First-principles data

Formula & Space group & System & Functional & Result \\
\hline
Zr4GaSi & I422 & - & DFT-HSE06 & density of states within about 0.4 eV of the Fermi level 0.607 states/eV per atom; shear modulus (Hill average) 82.85 GPa; Young's modulus (Hill average) 202.6 GPa; elastic constant C11 205.9 GPa; elastic constant C12 65.55 GPa; elastic constant C13 79.20 GPa \\
rhombohedral La2TeH4 & R-3m & neutral vacancy on the lanthanum sublattice, 49-atom cell & DFT-HSE06 & calculated widest gap near the Fermi level 2.413 eV; calculated gap between filled and empty levels 0.000 eV \\
hexagonal SrBa3 & P-6m2 & cesium replacing barium (next to 12 Ba), 1 in 27 & DFT-r2SCAN & density of states within about 0.4 eV of the Fermi level 1.685 states/eV per atom \\
trigonal BiMnCsCl6(11-20) surface & P312 & 6.8 Å film & DFT-PBEsol & electron affinity 3.65 eV \\
tetragonal ZnAgSrSi2 & I-4m2 & aluminum replacing zinc, 1 in 5 & DFT-PBEsol & density of states within about 0.4 eV of the Fermi level 0.215 states/eV per atom \\
rhombohedral MoCu2Br6 & R-3 & - & r2SCAN+D3(BJ) & calculated band gap 0.00 eV \\
chalcopyrite MgSiP2 & I-42d & niobium replacing silicon, 1 in 10 & DD-RSH-CAM & calculated gap between filled and empty levels 1.534 eV; net spin moment of the cell 1 μB; largest spin moment on one atom 0.723 μB \\
Ba2O & P4/nmm & (100) surface, 5.1 Å film & MS-PBEl & work function 2.03 eV \\